Simulation summary

| Formula | Space group | Functional | Result |
|---|---|---|---|
| RbCoCrF6 | C2/m | HSE06 | computed direct gap Eg^dir 3.75 eV |
| monoclinic CaSn2SrTe4 | P2/m | r2SCAN+rVV10 | computed direct gap Eg^dir 1.34 eV; computed E_gap with SO coupling 1.15 eV |
| cubic Li3O3Sb | I-43m | HSE06 | computed direct gap Eg^dir 4.09 eV; computed E_gap with SO coupling 3.82 eV; computed direct band gap with SOC 3.95 eV |
| trigonal AlCsO8Se2 | P-3 | HSE06 | computed direct gap Eg^dir 5.99 eV; computed E_gap with SO coupling 5.87 eV |
| monoclinic CeCl8InK2 | P2/m | HSE06 | computed direct gap Eg^dir 3.75 eV |
| Ba2VO3F | Pmmn | HSE06 | computed direct gap Eg^dir 2.77 eV |
| monoclinic Cl7FMn3 | Cm | HSE06 | computed direct gap Eg^dir 1.23 eV |
| triclinic C15H13NO2 | P-1 | HSE06 | computed direct gap Eg^dir 2.26 eV; computed E_gap with SO coupling 2.22 eV |